HSE06 predicts that interstitial H near the interfaces of the HfO2/SiO2/Si(110) structure (2.7 Å into the amorphous SiO2 from interface 3, the second interface of SiO2 with HfO2, bonded to 1 O at charge +1, bonded to 1 Hf at charge -1) (remark: one site in one model; shallow levels aren't counted; its depth differs with its charge) has a stable charge with the Fermi level at the VBM of Si of 1 e and a stable charge with the Fermi level at the CBM of Si of -1 e.
HSE06 predicts that the Si₂N dangling-bond center near the Si(001)–Si3N4 interface after H addition (in the silicon, 0.7 Å away from interface 1) (remark: one site in one model; shallow levels aren't counted; a lower structure may be missing; includes a wider rearrangement of the stack) has a stable charge with the Fermi level at the VBM of Si of 2 e and a stable charge with the Fermi level at the CBM of Si of 0.00 e.
HSE06 predicts that an undercoordinated Si atom with three O neighbours near the interface in model 4 of SiO2 on Si(001) (3.3 Å into the a-SiO2 from interface 1) (remark: one site in one model; shallow levels aren't counted; its depth differs with its charge) has a stable charge with the Fermi level at the VBM of Si of 1 e and a stable charge with the Fermi level at the CBM of Si of 0.00 e.
TASK gives a trivalent silicon defect bonded to three Si atoms near the interface of Hf0.5Zr0.5O2/SiO2 on Si(001) (depth 0.7 Å in the Si, lower (001) face against SiO2, interface 4) (remark: one site in one model; shallow levels aren't counted) a stable charge with the Fermi level at the VBM of Si of 0.00 e and a stable charge with the Fermi level at the CBM of Si of -1 e.
TASK predicts that Al2O3/Si(001) interface with a nearby oxygen vacancy (in amorphous Al2O3, 2.8 Å from interface 1 (Al2O3 on the top Si(001) surface), site bonded to 3 Al) (remark: one site in one model; shallow levels aren't counted; a nearby site is lower; a lower state of another sort isn't counted; a lower structure may be missing) has a stable charge with the Fermi level at the VBM of Si of 2 e and a stable charge with the Fermi level at the CBM of Si of 0.00 e.
TASK predicts that a Si dangling bond (backed by two Si and one O) with P in place of the Si near the interface of HfO2 on Si(001) (0.5 Å deep in Si, interface 1, top HfO2/Si(001) interface) (remark: one site in one model; shallow levels aren't counted) has a stable charge with the Fermi level at the VBM of Si of 0.00 e and a stable charge with the Fermi level at the CBM of Si of -2 e.
HISS gives a Si dangling bond (backed by three Si, a centre of the Pb family) with added S near the interface of Si4O5N2/Si(001) interface (in the silicon, 0.9 Å away from interface 1) (remark: one site in one model; shallow levels aren't counted; a lower structure may be missing; the passivant also bonds to other atoms; a nearby site is lower; a lower state of another sort isn't counted; includes a wider rearrangement of the stack) a stable charge with the Fermi level at the VBM of Si of 1 e and a stable charge with the Fermi level at the CBM of Si of -1 e.
TASK gives interstitial H near the interface of ZrO2/SiO2 on Si(001) (1.7 Å into the amorphous SiO2 from interface 1, the upper (001) face of Si against SiO2, bonded to 1 O at charge +1, bonded to 1 Si at charge -1) (remark: one site in one model; shallow levels aren't counted; probably a metastable form; its depth differs with its charge) a stable charge with the Fermi level at the VBM of Si of 1 e and a stable charge with the Fermi level at the CBM of Si of -1 e.